binary-encounter-Bethe (BEB) theory on Hartree-Fock orbitals with an ωB97M-V threshold run on gaseous HC3N, name: cyanoacetylene (remark: not checked against measurements) finished: electron-impact ionization rate coefficient (Maxwellian electrons, kT = 2 eV) = 9.2e-17 m³/s, electron-impact ionization rate coefficient (Maxwellian electrons, kT = 3 eV) = 9.3e-16 m³/s, electron-impact ionization rate coefficient (Maxwellian electrons, kT = 5 eV) = 7e-15 m³/s, electron-impact ionization rate coefficient (Maxwellian electrons, kT = 10 eV) = 4e-14 m³/s
binary-encounter-Bethe (BEB) theory on Hartree-Fock orbitals with an ωB97M-V threshold run on gaseous Ru(dmae)2, name: bis(2-dimethylaminoethoxo)ruthenium (remark: not checked against measurements; Hartree-Fock's electronic state may differ from DFT's; a ground state's spin is unsure) finished: electron-impact ionization rate coefficient (Maxwellian electrons, kT = 2 eV) = 1.5e-15 m³/s, electron-impact ionization rate coefficient (Maxwellian electrons, kT = 3 eV) = 8.4e-15 m³/s, electron-impact ionization rate coefficient (Maxwellian electrons, kT = 5 eV) = 4.6e-14 m³/s, electron-impact ionization rate coefficient (Maxwellian electrons, kT = 10 eV) = 2.3e-13 m³/s